Simulation summary

At the r²SCAN+rVV10 level, orthorhombic Ag₃AsSe₄ [Pmn2₁] shows a V/N of 25 Å³ per atom.
According to r²SCAN+rVV10, the (110) face of orthorhombic Si₂N₃H (silicon nitride imide) [Cmc2₁] has a surface energy per unit area of 2.0 J/m2.
According to DFT (r2SCAN), tetragonal Mo₂ScO₆ [P4₂/mnm] has a G-modulus of 94 GPa and an E-modulus of 249 GPa.
According to derived from r²SCAN and from diffusion Monte Carlo on cohesion (with LDA's fixed nodes), monoclinic Al₂₂Mg₇O₄₀ [Cm] has a cohesive energy density (CED) from diffusion quantum Monte Carlo of 0.653 eV/Å³.
At the r²SCAN+rVV10 level, orthorhombic TeF₄ (tellurium(IV) fluoride) [P2₁2₁2₁] shows a bulk modulus B of 20 GPa.
At the DFT (r2SCAN) level, hexagonal Al₆Ga₂Fe [P-62m] shows an enthalpy of formation of 0.0 eV atom⁻¹.
According to DFT (r2SCAN), trigonal AuGdTe₂ [P3m1] has a G-modulus of 16 GPa and an E-modulus of 44 GPa.
According to HISS, monoclinic Tl₄SiS₄ [Cc] has a calculated HISS band gap of 2.73 eV and a calculated HISS minimum direct gap minus fundamental gap of 0.31 eV. Experiment gives Tl4SiS4 (phase not stated) a band gap of 2.2 eV.
According to DFT (r2SCAN), a hexagonal Ti₄GeN₃(10-12) slab [P6₃/mmc] has an electron work function of 3.3 eV.
At the r²SCAN+DMFT at 600 K with a fixed double counting level, hexagonal Ti₂Zr [P6/mmm] shows a magnetic-ion PDOS normalized to the total DOS at the poorer DMFT gap edge (0 when the gap is absent or determined by a wide band) of 0.00 %.
According to r²SCAN+rVV10, orthorhombic Ba₃SiI₂ [Fddd] has a bulk modulus B of 22 GPa.
According to DFT (r2SCAN), a tetragonal In₄Rb(101) slab [I4/mmm] has an electron work function of 2.7 eV.
At the DFT (r2SCAN) level, monoclinic BiNaO₂ [C2/c] shows a net magnetic moment μ of 0.0 Bohr magnetons per atom.
According to DFT (r2SCAN), cubic CoN (cobalt mononitride) [F-43m] has a largest atom-resolved magnetic moment of 0.65 Bohr magnetons, a magnetisation μ0M of 0.424 T, a magnitude of the spin polarisation of the Fermi-level density of states of 45 % and a ferromagnetic stabilization energy relative to the lowest competing magnetic order of 11 meV per magnetic atom.
At the DFT (r2SCAN) level, the (310) surface of Fe8Co2Cu [C2/m] shows a surface energy per unit area of 2.6 J/m2.
At the r²SCAN+rVV10 level, the (011) surface of POBr2F [P21/c] (remark: perhaps lowered by a distortion) shows a surface energy per unit area of 0.1 J/m2.
According to r²SCAN+rVV10, AgCd2GaTe4 [I-42m] has a V/N of 32 Å³ per atom.
At the DFT (r2SCAN) level, a chalcopyrite cadmium germanium diarsenide(100) slab shows a surface energy per unit area of 0.7 J/m2.
At the DFT (r2SCAN) level, monoclinic Fe₃Li₃OF₇ [Cc] shows a V/N of 11 Å³ per atom.
At the DFT (r2SCAN) level, hexagonal Ti₂Zr₃Si₃ [P6₃/mcm] shows an enthalpy of formation of -0.9 eV atom⁻¹.
According to the RPA on the bulk modulus (on r²SCAN's orbitals), B2 MgAu [Pm-3m] has a RPA bulk modulus of 93.7 GPa.
At the DFT (r2SCAN) level, Ba2SiS4 [Pnma] shows a bulk modulus B of 38 GPa.
At the r²SCAN+D4 level, monoclinic MoBr₂Cl₂ [P2/c] shows a ρ of 3.86 g/cm3 and an energy relative to competing phases of 6 meV atom⁻¹.
At the the RPA on a second structure type (on r²SCAN's orbitals) level, antifluorite dirhodium phosphide shows a RPA relative energy of the rutile structure of 387 meV atom⁻¹ and a magnitude of the RPA total-energy difference relative to the rutile phase of 387 meV atom⁻¹.